Calculated properties

At the PBE0-D3(BJ)//ωB97X-D3(BJ) level, gas-phase ligand exchange between SnCl$_4$ and Al(N(CH$_3$)$_2$)3 to form Sn(N(CH$_3$)$_2$)Cl$_3$ and Al(N(CH$_3$)$_2$)2Cl (remark: not checked against measurements) shows a H(products) − H(reactants) at 298 K of -20.6 kJ mol⁻¹.
At the RPBE//r²SCAN+rVV10 level, the reaction HBr(g) → HBr(surface, split or whole) on initially pristine α-Al$_2$O$_3$(1$\bar{1}$02) with HBr adsorbed at 1.6 nm⁻² (1.22 nm² cell) (remark: not checked against measurements) shows a mean reaction energy between zero coverage and this coverage of -1.41 eV and a mean ΔE$_{rxn}$ from 0.8 nm⁻² up to this coverage of -1.40 eV.
According to r2SCAN, polar orthorhombic (Pca21) Hf0.5Zr0.5O2 ((101) film at -2% biaxial strain, one quasi-random Hf16Zr16O64 cell, uniform polarization reversal with oxygen crossing the cation planes, through Pbcm) (remark: the same calculation in r2SCAN+rVV10 missed its lab check; real films switch at far lower fields) has a theoretical intrinsic coercivity from the steepest slope of the polarization-reversal path, forward of 14.9 MV/cm and an intrinsic E$_c$ from the steepest slope of the path (backward) of 15.0 MV/cm.
According to HSE06 on r²SCAN geometries, an O atom (bonded to 3 In and 1 Zn; 3.78 Å from the defect) at interstitial H (charge +1; as a hydroxyl; nearest metals Zn at 2.5 Å, Zn at 2.5 Å, In at 2.7 Å, In at 3.0 Å and In at 3.0 Å) in a-In-Zn-O (cation ratio In:Zn = 1:1) (remark: such values missed their lab check; a learned potential made the glass) has a ¹⁷O quadrupole coupling constant (C_Q) of 4.06 MHz.
According to rev-vdW-DF2, the reaction BH$_3$* + F* → BH$_2$* + HF* on Ir(211) precovered with 12.8 F per nm² (1.09 nm² cell) (remark: this method missed its lab check on clean surfaces' barriers; the layer rearranges into a higher form than its reference, and a lower one may exist) has an E$_{act}$ vs. separately adsorbed reactants of 1.18 eV.
According to r²SCAN ΔSCF on r²SCAN+rVV10 geometries, a C atom (in C2H6In; bonded to 3 H and In; C-In 2.17 Å) of the adsorbed product of the step InMe3 → InMe2* + Me* on clean InP(110) slab (coverage 0.68 per nm²) (remark: not checked against measurements; the product may have lower forms) has a C 1s core-electron binding energy shift (ΔCEBE) from C attached to 3 H and one In in gaseous Me3In of -0.56 eV, an initial-state effect on the C 1s CLBE shift, referenced to C bonded to 3 H and In in InMe3 vapor of 1.36 eV and a ΔE$_{FS}$(C 1s) relative to C bonded to 3 H and In in gaseous InMe3 of -1.92 eV.
According to r2SCAN, a Zn atom (bonded to 5 O; 3.99 Å from the defect) at an O vacancy (charge 0; the missing O was bonded to 3 In; nearest metals In at 1.6 Å, In at 2.0 Å, In at 2.4 Å, Zn at 3.1 Å and In at 3.5 Å) in amorphous In-Zn oxide (In:Zn = 2:1) (remark: such values missed their lab check; a learned potential made the glass) has a ⁶⁷Zn quadrupole coupling C_Q (eQV_zz/h) of -15.5 MHz and an EFG asymmetry parameter η of 0.75.
At the r²SCAN + one-dimensional multiphonon theory with HSE06 coupling level, the Na–C complex (Na$_{i}$–C$_{Si}$) in Si (silicon) (net spin 1 μB at charge 0 and 0 μB at charge -1) (remark: one charge is never the lowest (negative U); the pair isn't bound at some charges; such values missed their lab check badly, and real capture can be far faster) shows an electron capture cross section by direct multiphonon emission at 300 K for the defect in charge state 0 of 1.5e-14 cm².
According to transition-state theory on rev-vdW-DF2//r²SCAN+rVV10, the reaction SnH2* → SnH* + H* (decomposition of an adsorbed fragment; the group's H moves to a surface Ge atom that is two bonds from its site) bridging the two atoms of one dimer (Ge and Ge) on otherwise adsorbate-free Ge(001)-(2×1) (2.56 nm² cell) (remark: r2SCAN+rVV10 missed its lab check on barriers) has a lg(k/s⁻¹) at 300 °C of 9.9, a lg(k/s⁻¹) at 400 °C of 10.2 and a lg(k/s⁻¹) at 500 °C of 10.5.
According to B3LYP-D4/C-PCM, H$_3$PO$_4$-induced splitting of ScCl$_2$(H$_2$O)-OSc(OH)$_2$(H$_2$O) (Sc$_2$O$_3$ model cluster) at its Sc–O bond under aqueous conditions (3 further explicit waters, etchant at 1 mol/L, a path on which the metal first binds the new group) (remark: this method missed its lab check; the metal has fewer neighbors than in many solids, so may react far more easily than its film; the metal may hold too few waters; ωB97M-V's barriers on metals are below measured ones; forms with a further bridge, which can be much lower, were left out) has a free energy rise between the two structures that determine the ωB97M-V barrier (25 °C) of 39.6 kJ mol⁻¹.
At the RPBE//r²SCAN+rVV10 level, the reaction ZrI2* + F* + HI(g) → ZrI3* + HF(g) at a top Zr atom (originally bonded to 6 F) on amorphous form of ZrF$_4$ (1.39 nm² cell) (remark: not checked against measurements; one site of one small amorphous model) shows a reaction energy of the ligand's uptake of 2.16 eV.
At the ωB97M-V/SMD//B3LYP-D4 level, the aqueous Si(OSiH$_3$)(OH)$_2$-OH + H$_3$PO$_4$ + H$_3$O⁺ reaction (Si–O cleavage, SiO$_2$ cluster model) (3 further explicit waters, etchant at 1 mol/L, its parts already together, associative path) (remark: this method missed its lab check) shows a free energy of the pre-reaction complex with respect to the isolated reactants at 25 °C of 24.7 kJ mol⁻¹, a ΔG‡(TS1) relative to separated reactants (Si–O formation + 2 H transfers, 25 °C) of 67.7 kJ mol⁻¹, a relative Gibbs energy of intermediate 1 (adduct, 25 °C, separated reactants = 0) of 46.6 kJ mol⁻¹, a relative free energy at 25 °C of the adduct formed as the second intermediate, with the sum of the isolated reactants set to zero of 48.2 kJ mol⁻¹, a ΔG‡(TS2) with respect to the separated reactants for Si–O bond scission at 25 °C of 52.9 kJ mol⁻¹ and a product-complex free energy at 25 °C, referenced to the free reactants of 26.9 kJ mol⁻¹.